- ZrCoGe (Pnma), (001) surface, 10.7 Å film: HSE06 hybrid DFT electronic density of states near the Fermi level (within about 0.2 eV) 0.561 states/eV per atom